Computed values

1. orthorhombic NbNiSi in Imma, orthorhombic: DFT-r2SCAN density of states within about 0.4 eV of the Fermi level 0.614 states/eV per atom
2. monoclinic GeSiC3 in Cm, monoclinic, B substituting for C (B_C) (site 6 of 6), substitution level 1/18: DFT-PBEsol density of states within about 0.4 eV of the Fermi level 0.084 states/eV per atom
3. rhombohedral Y8Si3Te3Se in R-3m, rhombohedral, neutral Se-on-Si antisite (Se_Si), 30-atom simulation cell: optPBE-vdW density of states within about 0.4 eV of the Fermi level 0.430 states/eV per atom
4. A15 V3Au, Cr substituting for vanadium (Cr_V), substitution level 1/24: DFT (LDA) density of states within about 0.4 eV of the Fermi level 1.399 states/eV per atom, spin polarisation near the Fermi level -0.23 %, largest spin moment on one atom 0.784 μB
5. monoclinic Sn5Ge6C in Cm, monoclinic, neutral C self-interstitial (C_i), 36-atom simulation cell: DFT-PBEsol density of states within about 0.4 eV of the Fermi level 0.145 states/eV per atom
6. YNi3AlB in P6/mmm, neutral C interstitial, 36-atom cell: DFT (LDA) density of states within about 0.4 eV of the Fermi level 0.581 states/eV per atom
7. tetragonal Ti2WSi2 in P4/mbm, tetragonal, neutral Ti vacancy (V_Ti), 30-atom simulation cell: r2SCAN+SOC density of states within about 0.4 eV of the Fermi level 0.436 states/eV per atom
8. ZrCoSiGe in R3m, As substituting for Si, 25% As: BEEF-vdW density of states within about 0.4 eV of the Fermi level 0.552 states/eV per atom